First-principles data

According to r²SCAN, Sc solute at the fcc Cu Σ5 (001) twist grain boundary (0.64 nm² per solute atom) (remark: only its sign was checked against measurements; may depend strongly on the coverage) has a Rice-Wang strengthening energy per solute atom (positive = strengthening, negative = embrittling), solute in its most stable site on either fracture surface of 0.02 eV and a ΔW_sep (solute at its lowest-energy fracture-surface site) of 0.01 J m⁻².

According to PBEsol, Ir impurity at the Sigma 3 (112) symmetric tilt boundary about [1-10] in bcc Mo (0.73 nm² per solute atom) (remark: only its sign in r2SCAN was checked against measurements) has a Rice-Wang strengthening energy per solute atom (positive = strengthening, negative = embrittling), solute in its most stable site on either fracture surface of -0.27 eV.

At the r²SCAN level, V at the coincidence interface of Cu(111) with Ti-terminated TiN(111) (one solute atom per 0.66 nm², matched at 4:3 surface cells, rotated by 30°, TiN strained by -2.4% and -2.4%) (remark: this method missed its lab check; an idealized interface, with no sites tried inside the TiN; the conductor would break within itself first) shows a change in ideal work of separation per segregant atom, Rice-Wang thermodynamic model, segregant on the TiN fracture surface (negative if embrittling) of 0.33 eV and a ΔW_sep (solute on the TiN fracture surface) of 0.08 J m⁻².

According to r²SCAN, Mo at the Ir(111)/TaN(0001) coincidence interface with Ta-terminated WC-type TaN (1.02 nm² of interface per solute atom, surface cell ratio 16:13, relative rotation 13.9°, residual TaN strain 2.7% / 2.7%) (remark: this method missed its lab check; an idealized interface, with no sites tried inside the TaN; the host has moments that may be an artifact; the conductor would break within itself first) has a change in ideal work of separation per segregant atom, Rice-Wang thermodynamic model, segregant on the Ir fracture surface (negative if embrittling) of -0.38 eV and a change in the Griffith work of interfacial separation due to the solute (solute on the Ir fracture surface) of -0.06 J m⁻².